Calculated properties

Co₂PtPd intermetallic (Cmmm) by DFT-PBE → lattice constant a 5.365 Å, lattice constant b 7.448 Å, lattice constant c 2.680 Å
scandium aluminum oxide (ScAlO₃) (R3c), (112̄0) surface plane, 7.7 Å film by DFT-PBEsol (remark: doubtful: it includes the strain energy of another functional's geometry) → surface energy 1.8 J/m2